RPBE run on SnIr₂TeS₂ (001) (#4) finished: adsorption energy of C by RPBE = 3.37 eV
RPBE run on Hf₂Co₂SnTe (112) (#115) finished: adsorption energy of C by RPBE = 2.33 eV
RPBE run on MgPtZn₂ (112) (#139), slab: large finished: adsorption energy of C by RPBE = 3.69 eV, adsorption energy of O by RPBE = -0.47 eV, adsorption energy of C less that of O by RPBE = 4.16 eV
RPBE run on tetragonal tungsten disilicide (001) (#139), slab: large finished: adsorption energy of C by RPBE = 1.48 eV, adsorption energy of O by RPBE = -0.28 eV, adsorption energy of C less that of O by RPBE = 1.77 eV
RPBE run on Co₁₈Ni₁₄IrCu₁₁ (0001) (#166) finished: adsorption energy of C by RPBE = 2.59 eV
RPBE run on Pd13Be11Ga2 (Cmmm), (010) surface finished: adsorption energy of C by RPBE = 4.63 eV, adsorption energy of CH3 by RPBE = 0.88 eV, adsorption energy of C less that of CH3 by RPBE = 3.75 eV
RPBE run on Co₃NiAlSi₃ (011) (#6) finished: adsorption energy of C by RPBE = 2.49 eV
RPBE run on LuPdIn (112̄1) (#189) finished: adsorption energy of C by RPBE = 2.80 eV, adsorption energy of CH3 by RPBE = 0.71 eV, adsorption energy of C less that of CH3 by RPBE = 2.09 eV
RPBE run on Pt₄BeZn₃ (104) (#123), slab: large finished: adsorption energy of C by RPBE = 3.08 eV, adsorption energy of O by RPBE = -0.17 eV, adsorption energy of C less that of O by RPBE = 3.25 eV
RPBE run on Li₃Mg₂Ir (0001) (#166) finished: adsorption energy of C by RPBE = 2.26 eV
RPBE run on LuScCu₄ (100) (#216) finished: adsorption energy of C by RPBE = 2.15 eV
RPBE run on LiCoP (101) (#62), slab: large finished: adsorption energy of C by RPBE = 2.63 eV, adsorption energy of O by RPBE = -0.49 eV, adsorption energy of C less that of O by RPBE = 3.12 eV